Simulation summary

## Ba2AsI (R-3m)
r²SCAN+SOC results
calculated energy band gap: 1.49 eV

## half-Heusler CdCuSb
rSCAN results
volume per atom: 21.0 A^3/atom

## Be2 Cd1 Se4 Zn1 (I-4)
r2SCAN meta-GGA results
wavenumber of the lowest-lying optical phonon at the Brillouin zone centre (negative if imaginary): 72.70 cm^-1

## K2 Sn1 Te4 Zn2 (C2/m)
PET-MAD-S 1.6 (machine-learned potential) results
shear modulus (VRH average): 12.49 GPa
E_Hill: 31.05 GPa
Poisson's ratio (Voigt–Reuss–Hill average): 0.243
longitudinal sound speed in the polycrystalline material: 2.793 km/s
transverse acoustic velocity vT in polycrystalline form: 1.626 km/s
θD from elastic constants: 167.9 K

## Ag2 Cd1 Se4 Sn1 (I-42m), under biaxial strain of +4.5% in the (110) plane, other dimensions fixed
PET-OMat-S (machine-learned potential) results
remark: without LO-TO splitting
highest optical phonon frequency at Γ: 191 cm^-1

## MgCd2HgS4 (Pm)
r²SCAN+D4 results
volume per atom: 24.6 A^3/atom

## Ir1 Mn3 Rh2 Sn3 Ti3 (Imm2)
r²SCAN+rVV10 results
remark: doubtful: the gap is so narrow that the bands may be inverted
me*: 1.89 m_0

## Ru1 Ti1 (R-3m)
PET-OMAD-S (machine-learned potential) results
shear modulus (VRH average): 103.1 GPa
E_Hill: 265.0 GPa
elastic modulus C11: 396.4 GPa
elastic modulus C12: 110.9 GPa
elastic modulus C44: 82.68 GPa
highest Gamma-point phonon wavenumber of the calculated cell: 268.5 cm^-1